crystal & case & method & remark & E_seg vs. substitutional solute in bulk IrAl (E_seg < 0: segregation favored) [eV] \\
\hline
titanium atom replacing aluminum at the Σ3 [1-10](112) symmetric tilt grain boundary in IrAl of CsCl type & substituting on the most open Al site, one solute atom per 0.88 nm² & r²SCAN & not checked against measurements & -0.29 \\